Al2SeSBrCl (Pm, no. 6) (1 + 1 superlattice) was studied in TPSS, where its electron band mass equals 0.39 m₀.

AlGa (Amm2, no. 38) (1 + 1 superlattice) was studied in r²SCAN+D3(BJ), where its calculated Eg equals 0.00 eV.